Crystal & Symmetry & System & Functional & Result \\
\hline
Ti3Se4 & P63/m & (11-20) surface & GGA-PBEsol & surface formation energy 0.80 J m-2 \\
cubic NiLa4Te4 & P-43m, No. 215 & - & r²SCAN & intermediate principal plasma energy normalized to the largest 1; flat-surface solar absorptance 56 %; visible light transmittance of a film 10 nm thick 52 %; plasmonic FOM (−Re ε/Im ε) at 633 nm 0.00; optical reflectance for 633 nm light 28 %; absolute reflectance anisotropy between polarizations at 633 nm 0 points \\
orthorhombic GaSbSeS2 & Cmc21, No. 36 & - & optB88-vdW & mean atomic volume 26.1 A^3/atom \\
Lu4C3 & I-43d & - & r2SCAN+rVV10 & shear elastic modulus 49 GPa; E-modulus 127 GPa \\